formula & symmetry & functional & states at Fermi level with spin-orbit coupling [per eV per atom] \\
\hline
Sn$_{2}$Au$_{4}$Ba$_{3}$ & C2/m, no. 12 & r2SCAN meta-GGA & 0.61 \\